DFT results

We ran rev-vdW-DF2 on rhombohedral Sc2InS in R3m (remark: doubtful: it includes the strain energy of another functional's geometry) and found that its formation energy is -1.24 eV/atom.
We ran SCAN on trigonal RaCa2Sb2 in P-3m1 (remark: doubtful: it includes the strain energy of another functional's geometry) and found that its formation energy is -1.14 eV/atom.
In the lab, VB (Cmcm) shows a formation enthalpy of -138.49 kJ/mol (298 K). We ran r2SCAN-L on orthorhombic VB in Pnma (remark: doubtful: it includes the strain energy of another functional's geometry) and found that its formation energy is -0.84 eV/atom.
When tetragonal Sc2PdSi2 in P4/mbm is calculated with TM (remark: doubtful: it includes the strain energy of another functional's geometry), the formation energy is -0.99 eV/atom.
When monoclinic Ag2Hg4InGaSe8 in Pm is calculated with r²SCAN, the formation energy is -0.38 eV/atom.
When monoclinic Ca6NiRhCu2 in Pm is calculated with PBEsol, the formation energy is -0.12 eV/atom.
When monoclinic CeYRh2P2 in Pc is calculated with optB88-vdW (remark: doubtful: it includes the strain energy of another functional's geometry), the formation energy is -1.27 eV/atom.
When monoclinic Ba3Pd3Cu in C2/m is calculated with HSE06 (remark: doubtful: it includes the strain energy of another functional's geometry), the formation energy is -0.54 eV/atom.